Simulation summary

r2SCAN with half a core hole predicts that an O atom (neighbours Ga at 1.88 Å (which has 4 O), In at 2.08 Å (5 O), Zn at 2.16 Å (4 O), In at 2.28 Å (6 O); 2.06 Å from the defect) at an O vacancy (charge +2; the missing O was bonded to 1 In, 1 Ga and 1 Zn; nearest metals Zn at 1.8 Å, Ga at 2.0 Å, In at 2.6 Å, In at 3.3 Å and In at 3.4 Å) in amorphous In-Ga-Zn-O (In:Ga:Zn = 3:1:2) (remark: such values missed their lab check; a learned potential made the glass; the structure isn't a minimum in HSE06) has a shift of the onset of the O K-edge absorption (relative to the same atom without the defect) of -0.15 eV and a shift of the centroid of the O K-edge absorption (relative to the same atom without the defect) of -0.43 eV.
LAK with a full core hole on r2SCAN geometries predicts that an O atom (neighbours Zn at 1.95 Å (which has 3 O), Zn at 1.95 Å (4 O), In at 2.08 Å (5 O); 3.38 Å from the defect) at an O vacancy (charge 0; the missing O was bonded to 1 In, 1 Ga and 2 Zn; nearest metals In at 1.9 Å, Zn at 2.0 Å, Zn at 2.2 Å, Ga at 2.3 Å and Zn at 3.6 Å) in reduced-density amorphous InGaZnO<sub>4</sub> (ρ = 5.53 g cm⁻³) (remark: such values missed their lab check; a learned potential made the glass) has a shift of the onset of the O K-edge absorption (relative to the same atom without the defect) of -1.27 eV and a shift of the centroid of the O K-edge absorption (relative to the same atom without the defect) of -0.03 eV.